First-principles data

At the PBEsol on r2SCAN+rVV10 geometries level, a polar o-phase (Pca21) Hf0.5Zr0.5O2 (011) film with 8 layers of metal ions and vacuum on both sides (polar axis: c, ordering: alternate Hf/Zr planes, positive-face adsorbate: Cl⁻, negative-face adsorbate: H⁺, coverage: 1 of each per 37 Å² cell) (remark: not checked against measurements; sensitive to the arrangement of H) shows a vacuum level difference between the polar faces (positive minus negative) of 2.49 eV.

At the RPBE//rev-vdW-DF2 level, dissociation of adsorbed AlH2Cl into AlHCl* and H* on Al-terminated θ-CuAl2(001) shows an activation energy (Ea) relative to the adsorbed reactant state of 0.24 eV and an ETS − E(gas-phase reactant) of -1.06 eV.